Simulation summary

compound; symmetry; case; method; remark; largest local d moment surviving at long times in the paramagnet [Bohr magnetons]; largest instantaneous d-shell magnetic moment [Bohr magnetons]
Cu2Ti3CrS8; R-3m; Te substituting for S (next to 1 Cu and 3 Ti), 1 in 16; PBEsol+DMFT; not the ground state; 3.293; 3.503
TaWSSe3; P-6m2; Nb substituting for Ta, 1 out of 6; PBEsol+DMFT; -; 0.295; 1.709
molybdite (MoO3); -; Mn substituting for Mo, 25% Mn-doped; PBEsol+DMFT; -; 0.762; 1.914
Cs2Rh2NiS4; -; (110) film, about 8 Å thick (on the ordered crystal's own axes); PBEsol+DMFT; -; 0.420; 1.255
TiAu4; I4/m; Hf substituting for Au, 25% Hf-doped; PBEsol+DMFT; -; 0.293; 1.677
Ti2GaN; P63/mmc; Co substituting for Ga, 1 in 8; PBEsol+DMFT; -; 0.638; 1.593
CoAsS; P213; -; PBEsol+DMFT; -; 0.058; 1.322
L12 Fe3Ge; -; Re substituting for Fe, 4.17% Re-doped; PBEsol+DMFT; -; 1.652; 2.245